Task: estimate the DFT (r2SCAN) result for tetragonal hafnium zinc germanide (HfZnGe₂) in P4/nmm, No. 129.
Answer: V/N 16.9 Å^3/atom

Task: estimate the hybrid DFT (HSE06) result for tetragonal lead neodymium oxide (PbNdO) in P4/nmm, No. 129 (remark: 4f levels left out).
Answer: computed VBM–CBM gap 0.00 eV

Q: What does r2SCAN+rVV10 give for orthorhombic potassium scandium fluoride (KSc₂F₇) in Cmmm, No. 65?
A: The bulk elastic modulus is 85 GPa.

Q: What does hybrid DFT (HSE06) give for tetragonal Ag₂InBO₄ in I4̄, No. 82?
A: The computed min. direct gap is 1.76 eV.